First-principles data

## clean Mo(110), reaction NMe2* → MeN=CH2* + H* (ligand's decomposition on a metal; following HNMe2 → NMe2* + H), 1.12 nm² cell
r2SCAN+rVV10 results
remark: not checked against measurements
reaction energy ΔE: -0.50 eV
reaction energy to the product at the most stable site found: -0.92 eV

## clean Ru(0001), reaction Ru(EtCp)(dmpd) → C14H19Ru* + H* (by C-H scission; Ru(EtCp)(dmpd) = (2,4-dimethylpentadienyl)(ethylcyclopentadienyl)ruthenium) at a full inhibitor layer of (dimethylamino)trimethylsilane (bound by SiMe3(NMe2) → SiC5H14N* + ½ H2; 1.9 per nm²), less one molecule per cell,, 1.57 nm² cell
rev-vdW-DF2//r2SCAN+rVV10 results
remark: not checked against measurements
reaction energy before product desorption, relative to the separated reactants: -1.87 eV